[GGA-PBEsol] orthorhombic PbHg2Zn3Se6 (Pmm2), at the lattice parameters of CdHg2Zn3Se6: strong-absorption onset (α = 10 μm⁻¹) = 1.829 eV, R(589 nm) = 34.67 %, real part of the complex refractive index at 589 nm = 3.569, optical constant k at λ = 589 nm = 0.988, real part of the complex refractive index at 193 nm = 1.883, optical constant k at λ = 193 nm = 1.981
[r²SCAN] cubic HfSi3C4 (P-43m), Imm2 ordered phase, 50% dissimilar pairs: strong-absorption onset (α = 10 μm⁻¹) = 3.060 eV, R(589 nm) = 28.60 %, real part of the complex refractive index at 589 nm = 3.299, optical constant k at λ = 589 nm = 0.000, real part of the complex refractive index at 193 nm = 2.748, optical constant k at λ = 193 nm = 2.323
[r²SCAN] monoclinic SrMgO4 (C2), +1.5% isotropic strain within the (100) plane: strong-absorption onset (α = 10 μm⁻¹) = 4.023 eV, R(589 nm) = 8.730 %, real part of the complex refractive index at 589 nm = 1.839, optical constant k at λ = 589 nm = 0.000, real part of the complex refractive index at 193 nm = 1.995, optical constant k at λ = 193 nm = 0.141
[SOGGA11-X] tetragonal Tl4CdHgSi2Te8 (P-42m): strong-absorption onset (α = 10 μm⁻¹) = 3.019 eV, R(589 nm) = 26.60 %, real part of the complex refractive index at 589 nm = 3.130, real part of the complex refractive index at 193 nm = 1.890, optical constant k at λ = 193 nm = 2.372
[r²SCAN] pyrochlore Bi2Sn2O7 (Fd-3m), -1% uniaxial deformation along [110]: strong-absorption onset (α = 10 μm⁻¹) = 4.015 eV, R(589 nm) = 17.15 %, real part of the complex refractive index at 589 nm = 2.414, optical constant k at λ = 589 nm = 0.000, real part of the complex refractive index at 193 nm = 2.114, optical constant k at λ = 193 nm = 2.035
[r2SCAN+D4] monoclinic Al2SeSCl2 (Pm), +2.4% uniaxial deformation along [010]: strong-absorption onset (α = 10 μm⁻¹) = 4.904 eV, R(589 nm) = 12.05 %, real part of the complex refractive index at 589 nm = 2.064, optical constant k at λ = 589 nm = 0.000, real part of the complex refractive index at 193 nm = 2.560, optical constant k at λ = 193 nm = 1.618
[SCAN] rhombohedral Li7TaO6 (R3), +2.25% shear, axes [0001] and [11-20]: strong-absorption onset (α = 10 μm⁻¹) = 5.281 eV, R(589 nm) = 9.543 %, real part of the complex refractive index at 589 nm = 1.894, optical constant k at λ = 589 nm = 0.000, real part of the complex refractive index at 193 nm = 1.875, optical constant k at λ = 193 nm = 1.176
[r²SCAN] tetragonal Y2ScInN4 (I-4m2): strong-absorption onset (α = 10 μm⁻¹) = 2.195 eV, R(589 nm) = 30.27 %, real part of the complex refractive index at 589 nm = 3.398, optical constant k at λ = 589 nm = 0.387, real part of the complex refractive index at 193 nm = 2.290, optical constant k at λ = 193 nm = 1.425
[r²SCAN] trigonal InGaB2N4 (P3m1): strong-absorption onset (α = 10 μm⁻¹) = 3.392 eV, R(589 nm) = 18.76 %, real part of the complex refractive index at 589 nm = 2.518, optical constant k at λ = 589 nm = 0.149, real part of the complex refractive index at 193 nm = 2.635, optical constant k at λ = 193 nm = 0.804
[r2SCAN-L] rhombohedral SrAsH (R3m), -0.75% isotropic strain within the (0001) plane: strong-absorption onset (α = 10 μm⁻¹) = 2.058 eV, R(589 nm) = 29.41 %, real part of the complex refractive index at 589 nm = 3.277, optical constant k at λ = 589 nm = 0.527, real part of the complex refractive index at 193 nm = 1.740, optical constant k at λ = 193 nm = 1.814
[LDA] MgLi2SiS4 (I-42m): strong-absorption onset (α = 10 μm⁻¹) = 4.090 eV, R(589 nm) = 16.28 %, real part of the complex refractive index at 589 nm = 2.353, optical constant k at λ = 589 nm = 0.000, real part of the complex refractive index at 193 nm = 2.410, optical constant k at λ = 193 nm = 1.283
[HSE] CuCNS (P63mc): strong-absorption onset (α = 10 μm⁻¹) = 4.195 eV, R(589 nm) = 14.30 %, real part of the complex refractive index at 589 nm = 2.216, optical constant k at λ = 589 nm = 0.000, real part of the complex refractive index at 193 nm = 1.606, optical constant k at λ = 193 nm = 1.209